Calculated properties

| formula | symmetry | functional | remark | formation energy [eV per atom] |
|---|---|---|---|---|
| Co3PtAl4 | Pmmm | r²SCAN-L | doubtful: it includes the strain energy of another functional's geometry | -0.64 |
| Ta3VCrN5 | R3m | PET-OMat-S (machine-learned potential) | - | -0.87 |
| Ag7In3 | C2/m | HSE06 | - | -0.06 |
| AcRuCoO6 | P-31c | PBEsol | - | -1.78 |
| TiFeB2 | P21/c | OFR2 | doubtful: it includes the strain energy of another functional's geometry | -0.56 |
| Ir4Zn3Si | I4/mmm | PET-MAD-S 1.6 (machine-learned potential) | - | -0.39 |
| Cd2PbSiBi4 | I-42m | PET-OMat-S (machine-learned potential) | - | 0.20 |
| ordered Zr0.25Hf0.75Se2 | R-3m | N12 | doubtful: it includes the strain energy of another functional's geometry | -1.24 |
| WIrCu4 | F-43m | PET-OMAD-S (machine-learned potential) | - | 0.09 |
| Gd3Ag3Si2Ge | P-62m | PBEsol | - | -0.67 |
| In5Al3P4Sb4 | R3m | PBEsol | - | -0.14 |
| Ta2Nb3Au | Cmmm | r²SCAN+rVV10 | - | -0.04 |
| Cd2PbO4 | Pbam | SevenNet-l3i5 (machine-learned potential) | - | -0.98 |
| CuPtNi2Al2 | Amm2 | LDA | doubtful: it includes the strain energy of another functional's geometry | -0.53 |
| WTeO6 | P6/mmm | PBEsol | - | -1.54 |
| Mg3Pd4Cd2 | P-3m1 | LAK | doubtful: it includes the strain energy of another functional's geometry | -0.45 |